Calculated properties

polar orthorhombic (Pca21) Hf0.5Zr0.5O2 with Sc on 6.25% of the cation sites and compensating vacancies on 1.56% of the O sites, (111) film at +1% biaxial strain, one quasi-random Hf15Zr15Sc2O63 cell, lowest unconstrained path found for polarization reversal in 32 formula units | HSE06 on r2SCAN+rVV10 geometries | computed energy gap (at the transition state) 5.5 eV
bare W(110), SiH3(NSi2H6) adsorbed, 1.13 nm² cell, gas at 10 Pa | transition-state theory on optB88-vdW//r2SCAN+rVV10 (remark: not checked against measurements) | log10 θ$_{mol}$,eq (fractional, non-reactive) at 250 °C 0.0